Calculations on *SiH3Cl → *SiH2Cl + *H over Mo(111) with r2SCAN+rVV10//rev-vdW-DF2 (remark: the same calculation in rev-vdW-DF2 missed its lab check; it probably has a faster way to split) yield an activation energy from the adsorbed reactant of 0.03 eV and a transition-state energy referenced to the vapour-phase reactant of -2.14 eV.
Calculations on a free-standing (100) film of 7 cation layers cut from monoclinic (P21/c) Hf0.5Zr0.5O2 (Hf and Zr in alternate planes, bare) with r2SCAN+rVV10 (remark: not checked against measurements; the k-mesh can miss a band edge) yield an EEA from the bulk CB edge on the high-vacuum-level side of the film of 3.56 eV and an electron affinity measured from the bulk EC to the lower of the two surface vacuum levels of 3.33 eV.
Calculations on a C atom (bonded to 3 H and N; one of 8 alike) of intact adsorbed Hf(NMe2)4 on Ru(0001) surface with a 1/4 ML p(2×2) oxygen adlayer in hcp hollow sites (surface coverage 0.99 nm⁻²) with r2SCAN ΔSCF on r2SCAN+rVV10 geometries (remark: its lab check passed, but had no case like this) yield an EB(C 1s) (EF = 0, calibrated to one experimental line) of 284.98 eV.
Calculations on a C atom (bonded to 3 H and Al; C-Al 1.97 Å) of intact adsorbed AlMe3 on InGaZnO4 (amorphous, 6.9 surface OH per nm²) (surface coverage 0.86 nm⁻²) with PBEsol ΔSCF on r2SCAN+rVV10 geometries (remark: not checked against measurements; one small patch, and a learned potential made the glass; the surface is metastable, as it has a lower form; at best metastable, as a reacted form is lower) yield a C 1s XPS chemical shift vs. gas-phase Al(CH3)3 (its C bonded to 3 H and Al) of -1.81 eV.
With RPBE//rev-vdW-DF2, we obtain for the reaction N2H4* → NH2NH* + H* on Rh(211) an activation energy from the adsorbed reactant of 0.85 eV and a transition-state energy referenced to the vapour-phase reactant of -0.08 eV.
With PBEsol ΔSCF on r2SCAN+rVV10 geometries, we obtain for a C atom (in C11H13Hf; bonded to 3 H and Hf) of reacted HfCp2Me2 (split into C11H13ClHf (with Cl from the slab, with no bond to the surface) and CH3 (on Si)) on Si(100)-(2×1), with one Cl on each dimer atom (coverage 0.85 per nm²) (remark: not checked against measurements; other products may be lower) a core-level C 1s binding-energy shift (relative to C bonded to 3 H and Hf in gaseous HfCp2Me2) of -0.38 eV.
With r2SCAN+rVV10, we obtain for the etch step (*O)3Si(CF3) + HF(g) + H2O(g) → (*O)2SiF(CF3) + *OH + H2O(g) (HF breaking the Si-O back bond, with H2O as the proton's relay) on low-cristobalite SiO2(101) carrying 4.9 single silanol (≡Si–OH) sites per nm² (1.63 nm² surface cell) a zero-point vibrational energy (ZPVE) correction to the coadsorption energy of the two unreacted molecules of 0.18 eV and a ZPE contribution to the overall reaction energy (reactants and products both separated) of 0.10 eV.
With r²SCAN, we obtain for a nearest-neighbor F_O–C_O pair in beta-Ga2O3 (space group C2/m, #12) (charge-state-specific ground-state geometry) (remark: not checked against measurements) a relaxation volume ΔV_rel of the -1 charge state, Fermi energy at the valence band edge of 12.1 Å³, a trace of the relaxation volume tensor for q = -1, EF at the CBM of 4.9 Å³, a ∂E^f/∂ε_biax, (001) plane, tensile ε > 0, q = -1, EF = VBM of -222 meV/% and a dE^f/dε under [100] uniaxial tension, charge state -1, EF = EV of -70 meV/%.
With PBEsol on r2SCAN geometries, we obtain for vacancy-assisted Mn migration in HfN (space group Fm-3m, #225) (at a Hf lattice site with a paired Hf vacancy, rich limits bounded by the pure elements or by spontaneously forming vacancies, no competing compounds included) (remark: the same calculation in r2SCAN missed its lab check; diffusion in real samples may be far faster) an activation energy of diffusion with equilibrium vacancies, Hf-rich of 5.31 eV and an activation energy of diffusion with equilibrium vacancies, N-rich of 3.41 eV.
With r2SCAN with HSE06 band edges, we obtain for the P_i defect in rhombohedral YOF (space group R-3m, #166) (Δμi = 0 for all elements, relative to the elemental phases) (remark: a lower state may be missing; an unsure finite-size correction; not checked against measurements) a defect formation energy at mid-gap of 5.03 eV and a thermodynamically stable charge state at EF = E_VBM + Eg/2 of 3 e.
With r²SCAN, we obtain for wz-GaN:Mg,Zr with 8.33% Mg and 8.33% Zr as percentages of all cation sites (stress-free, Ga40Mg4Zr4N48 SQS supercell, one configuration, monodomain) (remark: the same calculation in r2SCAN+rVV10 missed its lab check) a 33 component of the piezoelectric strain tensor d of 5.1 pm/V, a 31 component of the piezoelectric strain tensor d of -2.2 pm/V, a 15 component of the piezoelectric strain tensor d of -3.3 pm/V and a piezoelectric strain coefficient d33,f of a laterally clamped film, along c of 3.70 pm/V.
With PBEsol, we obtain for a 5-atom W cluster on monolayer h-BN (unreacted with the surface) (remark: the same calculation in r2SCAN+rVV10 missed its lab check) an energy of the heaped or upright form less the flat-lying form of -1.86 eV.
Calculations on the reaction SiH3(NSi2H6) → SiH2(NSi2H6)* + H* on bare Cu(111) (0.88 nm² cell) with rev-vdW-DF2//r2SCAN+rVV10 (remark: r2SCAN+rVV10 missed its lab check on barriers) yield a surface reaction barrier starting from the adsorbed state of 0.05 eV and an ETS relative to the separated reactants of -0.53 eV.
Calculations on Co_2 cluster on the clean NiAl(110) surface (lowest-energy isomer identified, without surface reaction) with RPBE (remark: the same calculation in r2SCAN+rVV10 missed its lab check) yield an Eb = [n E_adatom/slab − E_cluster/slab − (n − 1) E_slab]/n of 0.07 eV, an adatom detachment energy (one atom, final state an isolated adatom) of 0.14 eV, a ΔE per atom relative to bulk metal of 1.33 eV and a binding energy per atom relative to free atoms (positive = bound) of 3.02 eV.
With rev-vdW-DF2//r2SCAN+rVV10, we obtain for the reaction Hf(NMe2)4 → C8H23HfN4* + H* (by C-H scission; Hf(NMe2)4 = tetrakis(dimethylamido)hafnium) at a full inhibitor layer of acetic acid (bound by AcOH + OH* → C2H3O2* + H2O; 3.8 per nm²) on disordered RuO2 layer on Ru(0001), with 3.8 OH per nm² (a model of ruthenium's native oxide) (1.57 nm² cell) (remark: not checked against measurements; a product has no bond to the surface, and might desorb; its electronic state is in doubt; one patch of a glass that a learned potential made) an E(adsorbed products) − E(separated reactants) of -0.57 eV.
Calculations on LaAu (space group Pnma, #62) (r²SCAN geometry, b < c < a setting) with r2SCAN + SOC yield a product of bulk resistivity and electron mean free path for current along a, with constant mean free path of 38.0 ×10⁻¹⁶ Ω m², a b-axis ρ₀λ figure of merit in the constant-mean-free-path approximation of 36.0 ×10⁻¹⁶ Ω m², a resistivity–mean free path product for transport along c, constant-λ approximation of 27.6 ×10⁻¹⁶ Ω m² and a constant-mean-free-path ρλ (harmonic mean over the three principal axes) of 33.2 ×10⁻¹⁶ Ω m².